crystal & symmetry & case & functional & result \\
\hline
Ce$_3$O$_8$Zr & No. 12 & pressure: 20 GPa & GGA-PBEsol & lattice parameter a 12.09 Å; unit-cell parameter b 3.670 Å; c-axis lattice parameter 6.338 Å; theoretical density 7.667 g/cc; mean distance to the closest neighbouring atom 2.198 Å; smallest first-neighbour distance of zirconium 2.154 Å \\
MoReS3Se & P3m1 & +1.5% uniaxial strain along [1-100] & PBE+D3(BJ) & lattice parameter a 3.172 Å; c-axis lattice parameter 12.27 Å; theoretical density 7.161 g/cc; mean distance to the closest neighbouring atom 2.416 Å; smallest first-neighbour distance of rhenium 2.360 Å; longest Re bond length in the first coordination shell 2.586 Å \\